Calculated properties

O at a vacancy trap on the Ir sublattice of orthorhombic IrSi (space group Pnma, orthorhombic) (O coordinated by 2 Si and 1 Ir, vacancy formation energy included, O from H<sub>2</sub>O releasing H<sub>2</sub>, removed Ir referenced to elemental Ir) was studied in r2SCAN+rVV10 on rescaled r2SCAN geometries (remark: not checked against measurements), where its solution energy E<sub>sol</sub> excluding zero-point energy equals 2.04 eV and its dissolution energy with r2SCAN zero-point correction equals 1.83 eV.
Within rev-vdW-DF2, the reaction Mo(Cp)* + H* → Mo* + CpH* on Si-terminated tetragonal MoSi2(112) (remark: this method puts whole depositions too far uphill) is found to have a ΔE<sub>r</sub> (each adsorbed species calculated separately) of 2.03 eV.
A surface Si atom (bonded to 3 Si, and to O of the adsorbate; level with the adsorbate-free surface's top heavy atom) beside reacted hexafluoroacetylacetone (enol) (turned into C5H3F6O2 (with H from the slab, on Si)) on (111) face of silicon whose topmost atoms each carry a single hydrogen atom (adsorbed at a surface density of 0.87 × 10¹⁴ per cm²) was studied in r2SCAN on r2SCAN+rVV10 geometries (remark: other products may be lower), where its Bader effective charge of silicon in the ground state equals 0.77 e and its Q<sub>Bader</sub> of Si (final state, incl. core-hole charge) equals -0.36 e.
Within HSE06 hybrid DFT, In on Hf's site in monoclinic HfO2 (space group P21/c) (charge +1, spin 1, about C1 symmetry, nucleus: O with 2 Hf at 2.14 to 2.29 Å and 1 In at 2.21 Å, with the most spin) (remark: a lower, rearranged state exists) is found to have a ¹⁷O principal hyperfine coupling constant (smallest in magnitude) of 35.8 MHz, a ¹⁷O principal hyperfine coupling constant (middle by magnitude) of 39.1 MHz, a principal component of A(¹⁷O) with the largest absolute value of -146 MHz and a core-polarisation term of the isotropic ¹⁷O HFCC of 53.2 MHz.
Within RPBE//rev-vdW-DF2, the reaction SiCl(CH3)3* → Si(CH3)3* + Cl* on W(110) (remark: the reactant is unbound in this method, so this means little) is found to have a barrier height from the adsorbed reactant to the transition state of 0.71 eV.
Within rev-vdW-DF2 with HSE06 band edges, Sr<sub>Ga</sub> in wurtzite GaN (chemical potentials referenced to the elemental phases) (remark: not converged with the cell's size; not checked against measurements) is found to have a defect formation enthalpy with the Fermi energy at midgap of 2.52 eV and a favoured charge state with the Fermi energy at the middle of the band gap of -1 e.
thermal ALD of Al3Sc on Al/Sc-terminated Al3Sc(111) from ScCp2Cl, then AlH(CH3)2 (doses: 10 Pa for 2 s then 100 Pa for 10 s, with 5 s purges) was studied in a mean-field microkinetic model on r2SCAN+rVV10//rev-vdW-DF2 (worse than guessing on published processes) (remark: this model missed its lab check; the model has no sink for the precursor's carbon, so any that stays limits growth; the cycles deposit an excess of the co-reactant's metal, with solid C favoured; the co-reactant alone keeps depositing its own metal), where its net number of Al atoms deposited per unit area per cycle at 200 °C equals 20 atoms/nm², its net number of Sc atoms deposited per unit area per cycle at 200 °C equals 0.00 atoms/nm², its net number of Al atoms deposited per unit area per cycle at 300 °C equals 4100 atoms/nm², its net number of Sc atoms deposited per unit area per cycle at 300 °C equals 0.00 atoms/nm², its net number of Al atoms deposited per unit area per cycle at 400 °C equals 220000 atoms/nm² and its net number of Sc atoms deposited per unit area per cycle at 400 °C equals 0.00 atoms/nm².
Within r2SCAN-D4/SMD//B3LYP-D4 with no outer waters, the aqueous conversion of [Mn(NH3)3(H2O)3]²⁺ (octahedral, sextet) to [Mn(NH3)3(H2O)]²⁺ (tetrahedral, sextet) (atom balance closed with H2O(liq)) (remark: not checked against measurements) is found to have a standard Gibbs free energy change at 25 °C of 20.9 kJ mol⁻¹.
interstitial O in amorphous InGaZnO4 of low density (4.75 g/cm³) (at a site where it rests at charge 0 as a peroxide ion, with O bonded to Ga at 1.91 Å, Zn at 2.03 Å, and O bonded to Ga at 1.89 Å, Zn at 2.20 Å) was studied in DD-PBE0 (remark: a learned potential made the glass; not checked against measurements, and a related check on crystals missed; one site in one model), where its (2−/0) defect level below the bottom of the conduction band equals 1.60 eV and its (2−/0) defect level above the top of the valence band equals 2.67 eV.
an isolated neutral B–Cl atom pair (collision: head-on, energy: CM frame, electronic state: lowest found) was studied in scalar-relativistic Hartree-Fock (remark: not checked against measurements), where its distance of closest approach at 1000 eV equals 0.290 Å and its distance of closest approach at 3000 eV equals 0.1619 Å.
gaseous Y(EtCp) (name: (ethylcyclopentadienyl)yttrium) was studied in ωB97M-V without VV10//ωB97X-D3(BJ) (remark: not checked against measurements; a ground state's spin is unsure), where its average static electronic dipole polarizability equals 30.7 Å3.
An O atom (bonded to 3 Ga at 1.85 to 2.01 Å) (the lower in coupling of 2 such) in Ga<sub>2</sub>O<sub>3</sub> with an amorphous structure (sample 4, generated by quenching, no defect introduced) was studied in r2SCAN meta-GGA (remark: such values missed their lab check; a learned potential made the glass), where its oxygen-17 quadrupolar coupling C_Q equals -2.99 MHz and its quadrupolar asymmetry equals 0.83.
the third transition state in the aqueous cleavage of the Si-N bond of Si(OPO(OH)2)(OH)2-NHSiH3 (a cluster model of nitride in phosphoric acid) by HF2⁻ (3 further explicit waters, etchant at 1 mol/L, associative path; at this point: Si-N breaks) was studied in ωB97M-V/SMD//B3LYP-D4, where its bond order (Wiberg) of the Si–N linkage to the departing fragment equals 0.16, its charge of the central Si in Knizia's intrinsic atomic orbital scheme equals 1.96 e and its IAO partial charge of the leaving nitrogen atom equals -1.00 e.
an isolated neutral Mo–Te atom pair (different orbitals for different spins, lowest state found) was studied in scalar-relativistic PBE0 (remark: unlike r2SCAN's), where its net unpaired electron count at an internuclear distance of 1.5 Å equals 2, its net unpaired electron count at an internuclear distance of 1.6 Å equals 2 and its net unpaired electron count at an internuclear distance of 1.8 Å equals 2.
the reaction MoO(acac)2(OH)* + H* → MoO(acac)2* + H2O* on Mo(110) (acac: acetylacetonate) was studied in RPBE//rev-vdW-DF2 (remark: only an estimate, as no saddle converged), where its activation energy relative to the separately adsorbed reactants equals 1.43 eV.
Within r2SCAN+rVV10 on rescaled rev-vdW-DF2 geometries, one Br-for-Si substitution 1.5 Å deep in CoSi<sub>2</sub>(111) with Si termination (remark: the same calculation in rev-vdW-DF2 missed its lab check on pure metals; the thin clean slab is slightly more stable with its upper planes slid; metastable, as the impurity lies over 1 eV lower away from the site) is found to have a ΔE for host + HBr(g) → host with Br replacing one Si + ½ H<sub>2</sub>(g) + Si(s) of 3.58 eV and a seg. energy (ref. like site at depth 6.1 Å, negative favors this site) of -0.12 eV.